First-principles data

Compound, Space group, Functional, G-modulus [GPa], Elastic modulus (E) [GPa], Poisson's ratio ν, Calculated density [g cm⁻³], Hydrostatic bulk modulus [GPa], Universal elastic anisotropy (AU)
rhombohedral MnAl2Sb2(PO4)6, "R-3, No. 148", r²SCAN+U, 56.2, 140, 0.24, 3.61, 86.7, 0.89
PrOs4Sb12, Im-3, DFT-r2SCAN, 61.0, 154, 0.27, 9.55, 110, 0.40
YSeF, P4/nmm, DFT-r2SCAN, 52.1, 133, 0.28, 5.84, 98.7, 0.26
monoclinic IrPTe, "P21/c, No. 14", DFT-r2SCAN, 97.3, 241, 0.24, 10.1, 153, 0.45